Q: What does r2SCAN give for cleavage through a sheet of Al on Mo sites in the (100) plane of Mo [Im-3m] (2.52 Al per nm² or 1 per 4 primitive cells of the plane, neutral cell, cut between atomic planes 1.58 Å apart, with Al on the relaxed surface after cleaving) (remark: r2SCAN probably overstates the clean faces' magnetism)?
A: The QTAIM atomic charge q(Al) is 0.42 e, the d_min(Al-Mo) is 2.72 angstrom and the Al height above the topmost host atom is 0.17 angstrom.

Q: What does r2SCAN give for a Ti atom occupying an Al lattice site adjacent to a Li atom occupying an Al lattice site in AlN (in the q = -1 charge state)?
A: The mean Bader charge on 2 Al atoms at 3.4 Å from the defect centre is 2.40 e, the Bader charge of one Al atom 3.7 Å from the defect center is 2.40 e, the mean Bader charge on 2 Al atoms at 4.1 Å from the defect centre is 2.40 e, the mean Bader charge on 2 Al atoms at 4.3 Å from the defect centre is 2.40 e and the Bader charge of one N atom 4.3 Å from the defect center is -2.40 e.

Task: estimate the r²SCAN on r²SCAN+rVV10 geometries result for an Al atom (in C4H10AlO; bonded to O and C, and to 2 O of the surface) of the adsorbed product of the step O-H* + AlMe2(OiPr) → O-AlMe(OiPr)* + CH4 on Ge(100)-(2×1), with one OH and one H on each dimer, and every OH on the same side of the row (coverage 0.78 per nm²) (remark: the product may have lower forms).
Answer: Al Bader charge (ground state) 2.42 e, net Bader charge of the core-ionized aluminum atom, core-hole charge included 2.75 e and adsorbate's uptake of Bader electrons in response to core ionisation (overstates the charge transfer) 0.27

Q: What does r²SCAN on r²SCAN+rVV10 geometries give for an Al atom (bonded to 2 C and Cl, and to O of the surface) of intact adsorbed AlMe2Cl on low quartz SiO2(10-10) with 7.6 vicinal hydroxyls per nm² (0.76 nm⁻² coverage)?
A: The Al Bader charge (ground state) is 2.33 e, the net Bader charge of the core-ionized aluminum atom, core-hole charge included is 2.48 e and the adsorbate's uptake of Bader electrons in response to core ionisation (overstates the charge transfer) is 0.13.

Q: What does r2SCAN give for Al3Ir [P63/mmc] (in the Na3As structure)?
A: The net Bader charge of Al on the site with 4 Ir and 7 Al nearest neighbors is 1.88 e, the QTAIM atomic charge of Ir surrounded by 11 Al is -5.72 e and the net Bader charge of Al on the site with 3 Ir and 6 Al nearest neighbors is 1.95 e.

Q: What does r2SCAN give for a P atom occupying a Si lattice site adjacent to an Al atom occupying a Si lattice site in zircon-type O4SiZr (charge 0, atom: Al with 4 O at 1.72 to 1.73 Å, part of the defect)?
A: The net Bader charge on Al in the ground state is 2.46 e.

Task: estimate the r2SCAN result for a La atom occupying a Zr lattice site adjacent to an Al atom occupying a Zr lattice site in monoclinic O2Zr [P21/c] (charge -2, atom: Al with 6 O at 1.84 to 2.11 Å, part of the defect).
Answer: net Bader charge on Al in the ground state 2.52 e

Q: What does r²SCAN on r²SCAN+rVV10 geometries give for a surface Al atom (bonded to 5 O, and to O of the adsorbate; 3.4 Å below the adsorbate-free surface's top heavy atom) beside reacted OH (turned into H2O (with H from the slab, on Al)) on a-Al2O3 with OH coverage of 7.2 nm⁻² (0.90 nm⁻² coverage) (remark: one small patch, and a learned potential made the glass; the surface is metastable, as it has a lower form; other products may be lower)?
A: The Al Bader charge (ground state) is 2.52 e and the net Bader charge of the core-ionized aluminum atom, core-hole charge included is 2.99 e.

Q: What does r2SCAN give for an Al atom (bonded to 1 O at 1.90 Å and 5 Ti at 2.76 to 3.14 Å; 2.7 Å from the defect's centre; in the electrode's outer plane) at a Ti vacancy (in the electrode's outer plane) in a stack of monoclinic HfO2(001) slab confined between the (001) faces of two Ti3AlC electrodes (remark: one small model of the interface; atoms move off their sites; the stack's own moments are left out)?
A: The Al Bader charge (ground state) is -0.03 e.

Q: What does r²SCAN on r²SCAN+rVV10 geometries give for a surface Al atom (bonded to 9 Al, and to F of the adsorbate; 0.2 Å above the adsorbate-free surface's top heavy atom) beside reacted hexafluorobutadiene (split into 2 × F (on Al) and C4F4 (on Al)) on bare Al(111) (coverage 0.91 per nm²) (remark: other products may be lower)?
A: The Al Bader charge (ground state) is 0.92 e and the net Bader charge of the core-ionized aluminum atom, core-hole charge included is -0.41 e.

Q: What does r²SCAN on r²SCAN+rVV10 geometries give for an Al atom (in C4H10Al; bonded to 2 C, and to 2 F of the surface) of reacted AlEt3 (split into C4H10AlF (with F from the slab, on F) and C2H5 (on Si)) on F–Si(100)(2×1) with one Si–F bond per dimer atom (0.85 nm⁻² coverage) (remark: other products may be lower)?
A: The Al Bader charge (ground state) is 2.34 e, the net Bader charge of the core-ionized aluminum atom, core-hole charge included is 2.49 e and the adsorbate's uptake of Bader electrons in response to core ionisation (overstates the charge transfer) is 0.20.